Q: What does transition-state theory on ωB97M-V//r2SCAN+rVV10 give for Hf(NO3)4 adsorbed on non-crystalline SiO2 with 4.1 surface OH groups per square nanometer (slab cell with a surface area of 1.45 nm²) (remark: not checked against measurements; one patch of a glass that a learned potential made; the slab has a lower form)?
A: The Arrhenius activation energy for molecular desorption (250 °C) is 1.50 eV, the log10 of the rate constant for non-dissociative desorption in s⁻¹ at 150 °C is 2.8, the log10 of the rate constant for non-dissociative desorption in s⁻¹ at 250 °C is 6.3, the log10 of the rate constant for non-dissociative desorption in s⁻¹ at 350 °C is 8.6 and the log10 of the rate constant for non-dissociative desorption in s⁻¹ at 450 °C is 10.2.

Q: What does transition-state theory on rev-vdW-DF2//r2SCAN+rVV10 give for HfCl4 adsorbed on a full inhibitor layer of 1,2,4-triazole (bound by triazole → C2H2N3* + ½ H2; 5.4 per nm²), less one molecule per cell, on bare Cu(111) surface (slab cell with a surface area of 1.48 nm²) (remark: not checked against measurements; the inhibitors move aside, over an unknown barrier; with estimated vibrations)?
A: The Arrhenius activation energy for molecular desorption (250 °C) is 1.39 eV, the log10 of the rate constant for non-dissociative desorption in s⁻¹ at 150 °C is 0.2, the log10 of the rate constant for non-dissociative desorption in s⁻¹ at 250 °C is 3.4 and the log10 of the rate constant for non-dissociative desorption in s⁻¹ at 350 °C is 5.6.

Q: What does transition-state theory on rev-vdW-DF2//r2SCAN+rVV10 give for (cyclopentadienyl)tris(dimethylamido)hafnium adsorbed on a full inhibitor layer of butanal (bound by butanal → C4H7O* + ½ H2; 4.0 per nm²), less one molecule per cell, on bare W(110) surface (slab cell with a surface area of 1.48 nm²) (remark: not checked against measurements; with estimated vibrations)?
A: The Arrhenius activation energy for molecular desorption (250 °C) is 0.70 eV, the log10 of the rate constant for non-dissociative desorption in s⁻¹ at 150 °C is 10.7 and the log10 of the rate constant for non-dissociative desorption in s⁻¹ at 250 °C is 12.3.

Task: estimate the transition-state theory on r2SCAN+rVV10 result for HfCl4 adsorbed on a full inhibitor layer of aniline (bound by aniline → C6H6N* + ½ H2; 4.3 per nm²), less one molecule per cell, on bare NiAl(110) (0.92 nm² cell) (remark: not checked against measurements; with estimated vibrations).
Answer: Arrhenius activation energy for molecular desorption (250 °C) 0.53 eV, log₁₀ of the Arrhenius prefactor for desorption of the intact molecule, in s⁻¹, at 250 °C 16.3, log10 of the rate constant for non-dissociative desorption in s⁻¹ at 150 °C 10.0, log10 of the rate constant for non-dissociative desorption in s⁻¹ at 250 °C 11.2 and log10 of the rate constant for non-dissociative desorption in s⁻¹ at 350 °C 12.0

Q: What does transition-state theory on HSE06-D3(BJ)//r2SCAN+rVV10 give for H2 adsorbed on a full inhibitor layer of aniline (bound by aniline + OH* → C6H6N* + H2O; 2.7 per nm²) on non-crystalline TiO2 with 4.1 surface OH groups per square nanometer (slab cell with a surface area of 1.46 nm²) (remark: r2SCAN+rVV10 missed its lab check on layers' densities and losses; one patch of a glass that a learned potential made)?
A: The Arrhenius activation energy for molecular desorption (250 °C) is 0.08 eV, the log10 of the rate constant for non-dissociative desorption in s⁻¹ at 150 °C is 12.3, the log10 of the rate constant for non-dissociative desorption in s⁻¹ at 250 °C is 12.5, the log10 of the rate constant for non-dissociative desorption in s⁻¹ at 350 °C is 12.6 and the log10 of the rate constant for non-dissociative desorption in s⁻¹ at 450 °C is 12.6.

Task: estimate the transition-state theory on r2SCAN+rVV10 result for bis(ethylcyclopentadienyl)ruthenium adsorbed on a full inhibitor layer of bis(dimethylamino)dimethylsilane (bound by SiMe2(NMe2)2 + H* → SiC4H12N* + C2H7N; 1.7 per nm²) on non-crystalline HfO2 with 6.7 surface OH groups per square nanometer (slab cell with a surface area of 1.19 nm²) (remark: not checked against measurements; one patch of a glass that a learned potential made; with estimated vibrations).
Answer: Arrhenius activation energy for molecular desorption (250 °C) 0.68 eV, log₁₀ of the Arrhenius prefactor for desorption of the intact molecule, in s⁻¹, at 250 °C 18.2, log10 of the rate constant for non-dissociative desorption in s⁻¹ at 150 °C 10.1, log10 of the rate constant for non-dissociative desorption in s⁻¹ at 250 °C 11.7 and log10 of the rate constant for non-dissociative desorption in s⁻¹ at 350 °C 12.7

Q: What does transition-state theory on ωB97M-V//r2SCAN+rVV10 give for bis(ethylcyclopentadienyl)ruthenium adsorbed on a full inhibitor layer of butanethiol (bound by BuSH + OH* → C4H9S* + H2O; 3.0 per nm²), less one molecule per cell, on hydroxylated monoclinic ZrO2(-111), with 4.5 bridging OH per nm² (1.33 nm² cell) (remark: not checked against measurements; with estimated vibrations)?
A: The Arrhenius activation energy for molecular desorption (250 °C) is 1.13 eV, the log10 of the rate constant for non-dissociative desorption in s⁻¹ at 150 °C is 4.7, the log10 of the rate constant for non-dissociative desorption in s⁻¹ at 250 °C is 7.3 and the log10 of the rate constant for non-dissociative desorption in s⁻¹ at 350 °C is 9.1.

Q: What does transition-state theory on r2SCAN+rVV10 give for HCOOH adsorbed on bare Mo(110) (1.12 nm² cell)?
A: The Arrhenius activation energy for molecular desorption (250 °C) is 1.89 eV, the log₁₀ of the Arrhenius prefactor for desorption of the intact molecule, in s⁻¹, at 250 °C is 18.1, the log10 of the rate constant for non-dissociative desorption in s⁻¹ at 150 °C is -4.4, the log10 of the rate constant for non-dissociative desorption in s⁻¹ at 250 °C is -0.1, the log10 of the rate constant for non-dissociative desorption in s⁻¹ at 350 °C is 2.8 and the log10 of the rate constant for non-dissociative desorption in s⁻¹ at 450 °C is 4.9.